{"compound": "a-InGaZnO4", "system": "O atom (bonded to 4 Zn; 2.90 Å from the defect) at an O vacancy holding two H (charge 0; as two H on metals; the missing O was bonded to 3 In and 1 Zn; nearest metals In at 2.1 Å, In at 2.3 Å, Zn at 2.3 Å, In at 2.4 Å and Zn at 2.9 Å)", "method": "r²SCAN", "remark": "not checked against measurements; a learned potential made the glass; includes a lasting rearrangement of the glass; with the core hole its sign may differ", "initial-state contribution to the O 1s binding energy shift from the average over O atoms in the defect-free film [eV]": 0.12, "O 1s BE shift (initial state only, same atom, defective minus pristine) [eV]": 0.12}